Substitutional Al on the Si site in 4H-SiC (4H polytype, charge 0, spin 1/2, on the hexagonal site of Si, about C1 symmetry, nucleus: Si with 4 C at 1.85 to 1.90 Å, 1.85 Å from the atom with the most spin, mean of 2 alike) was studied in DFT-HSE06 (remark: the cell is far too small for this state; sensitive to the k-mesh), where its Voronoi spin population of the atom equals 0.000 electrons, its l = 0 projected spin population in the atom's PAW sphere equals -0.001 electrons, its p-projected spin magnetization within the atom's PAW sphere equals -0.002 electrons and its atomic d spin population ρ<sub>d</sub> (PAW sphere) equals 0.004 electrons.
Within r2SCAN+rVV10, a surface Si atom (bonded to 4 O, and to C of the adsorbate; 1.5 Å below the adsorbate-free surface's top heavy atom) beside intact adsorbed pyrrole on dehydrated amorphous SiO<sub>2</sub> with strained, exposed Si sites and 1.4 free OH/nm² (areal coverage of 0.69 per square nanometer) (remark: one small patch, and a learned potential made the glass; the surface is metastable, as it has a lower form) is found to have a minimum Si–O bond length of 1.70 angstrom, a Si-O bond length (max) of 1.75 angstrom and a surface–adsorbate Si–C bond length of 2.05 angstrom.
A Si atom (bonded to 4 F, and to W of the surface) of intact adsorbed SiF4 on clean W(110) surface (areal coverage of 0.88 per square nanometer) was studied in RPBE ΔSCF on r2SCAN+rVV10 geometries (remark: not checked against measurements; partly dissociated, with a bond stretched by over 18%; at best metastable, as a reacted form is lower), where its Si 2p3/2 CLS relative to Si coordinated to 4 F in an isolated SiF<sub>4</sub> molecule, with the pre-adsorption surface work function added equals -4.97 eV.
Within DFT-PBEsol, the band of the scissor of SiH2 bonded to C and Ge (one mode per cell) at the reacting site after the step SiH3CH3(g) → SiH2CH3* + H* (at two bonded surface atoms (bare Ge and bare Ge)) on H-terminated Ge(110) (apart from the reaction site) (cell area 1.4 nm²) (remark: not checked against measurements; the product may have lower forms) is found to have an IR band intensity per simulation cell (electric field along the surface normal) of 2.6 km/mol.
Within optB88-vdW//rev-vdW-DF2, the reaction COOH* → CO* + OH* on Ru(0001) (remark: not checked against measurements) is found to have a Δ<sub>r</sub>E for separately adsorbed species of -0.85 eV.
interstitial O near the a-HfO<sub>2</sub>/a-InGaZnO<sub>4</sub> interface (distance to interface 1 = 1.4 Å, in a-InGaZnO<sub>4</sub>, CN(O) = 1 at q = +2, CN(Ga) = 1 and CN(Zn) = 3 at q = -2) was studied in TASK (remark: one site in one model; includes a wider rearrangement of the stack; the defect moves or rebonds away from this site; not converged with the cell's size; the same calculation in HSE06 missed its lab check), where its effective correlation energy U_eff at charge state +1 equals -1.28 eV.
Within harmonic transition-state theory on rev-vdW-DF2, Al(CH<sub>3</sub>)<sub>3</sub>Br* + MoO<sub>2</sub>Br* → Al(CH<sub>3</sub>)<sub>2</sub>Br* + MoO<sub>2</sub>(CH<sub>3</sub>)Br* on Mo(321) (remark: this method missed its lab check on barriers; the program warned about an electronic state; close to its periodic image, so may depend on the cell's size; the path may rise further; only an estimate, as no saddle converged; further bonds break past the saddle) is found to have a log10 of the forward reaction rate per site in s⁻¹ at unit coverages and 200 °C of 8.4, a log10 of the forward reaction rate per site in s⁻¹ at unit coverages and 300 °C of 9.1, a log10 of the forward reaction rate per site in s⁻¹ at unit coverages and 400 °C of 9.6 and a log10 k<sub>b</sub> (s⁻¹ per site, unit coverages) at 300 °C of 2.9.
Within DFT-r2SCAN, Cu in place of Al at the RuAl(110) / TiN(111) (Ti-terminated) coincidence interface (substitution at the most compressed Al site, coverage one solute per 1.64 nm², 13 and 21 surface cells matched, relative rotation 11.3°, TiN strained 1.7% and -1.2%) (remark: not checked against measurements; an idealized interface, with no sites tried inside the TiN) is found to have a ΔE<sub>seg</sub> from a substitutional site in bulk RuAl (negative = attractive) of -0.14 eV.
Within PBE0-D3(BJ) on r2SCAN+rVV10 geometries, the reaction Si-H + HF → Si-F + H2 of one molecule with one Si-H bond in amorphous SiCN:H dielectric whose H atomic fraction is 21% (represented by Si<sub>46</sub>N<sub>32</sub>C<sub>26</sub>H<sub>28</sub>) (mean of representative bonds, n = 3) (remark: the same calculation in r2SCAN+rVV10 missed its lab check on reaction energies; the glass is a bond-switching model; this glass's gap and easiest reactions may be those of defects) is found to have an energy of reaction (referenced to the free gas and pristine glass, with the byproduct desorbed to the gas phase, negative when favorable) of -1.31 eV.
Within DFT (LDA), Pca2₁ ZrO<sub>2</sub> with 6.25% Ti on the cation sites (biaxially strained (+1%) (001) film, single Zr<sub>30</sub>Ti<sub>2</sub>O<sub>64</sub> SQS, coherent polarization reversal, O-crossing path through Pbcm (cation planes traversed)) (remark: not checked against measurements) is found to have a polarization reversal barrier of 120.4 meV per formula unit, an energy of the switched state relative to the initial state, with the dopant sites unchanged of 0.2 meV per formula unit and a switched charge density along c divided by two (P<sub>s</sub>) of 68.3 μC/cm².
gaseous WO2I (name: iododioxotungsten) was studied in PBE0-D3(BJ)//ωB97X-D3(BJ) (remark: not checked against measurements), where its ionization energy without geometry relaxation equals 9.58 eV, its adiabatic ionisation energy equals 9.07 eV and its adiabatic electron affinity E<sub>ea</sub> equals 2.48 eV.
Within DFT-HSE06, an In vacancy with added H near the interface of amorphous Al2O3 on bixbyite In2O3(001) (3.7 Å into the bixbyite In2O3 from interface 1) (remark: one site in one model; this method missed its lab check) is found to have a 17O isotropic hyperfine interaction at the main spin-bearing atom, charge state +2 of -23.4 MHz.